Simulation summary

| formula | symmetry | system | functional | result | experimental value |
|---|---|---|---|---|---|
| Pr4BiPdSe3 | Amm2, orthorhombic | - | r2SCAN+rVV10 | formation energy from the elements -1.64 eV/atom | - |
| Zr5ReOs4 | R-3m, rhombohedral | - | DFT (PBEsol) | formation energy from the elements -0.48 eV/atom | - |
| LiMnF3 | Pc | - | r2SCAN+U | K0 59 GPa | - |
| Mo5C2 | C2/c, monoclinic | - | r2SCAN meta-GGA | magnetic moment per atom 0.00 μ_B/atom | - |
| BaTa2Se4 | Pbcm | - | HSE06 hybrid DFT | formation energy from the elements -1.32 eV/atom | - |
| triclinic magnesium pyroborate | - | - | DD-r2SCANH | difference between the lowest direct and fundamental band gaps (E_dir − Eg) in DD-r2SCANH 0.10 eV | - |
| Rb5AlO4 | Pca2_1, orthorhombic | - | r2SCAN meta-GGA | max. principal κL (300 K, BTE, r2SCAN) 0.70 W/(m·K) | - |
| KFe3Ti3NbO12 | R3 | - | r2SCAN+U | crystal density 4.89 g cm⁻³; signed distance to the hull of all other phases (positive above) 54 meV atom⁻¹ | - |
| NaCaLaZn3O6 | P212121 | temperature: 300 | Boltzmann equation in r2SCAN | mean phonon Γ/ω (r2SCAN, 300 K) 8.0 % | - |
| xenotime-type lutetium orthophosphate | - | - | r2SCAN, of the electrons alone, at long wavelengths | optical birefringence 0.095; refraction index 1.779 | refractive index = 1.675 (at 589 nm, in the basal plane) |
| cubic ZnIn2S4 | Fd-3m | - | HSE06 hybrid DFT | magnetic moment per atom 0.00 μ_B/atom | - |
| V3Mn15Fe3Si7 | R3, rhombohedral | - | r2SCAN meta-GGA | largest local moment 2.98 μ_B; volume magnetization μ0M 0.15 T; magnitude of the spin polarization at the Fermi level 100 % | - |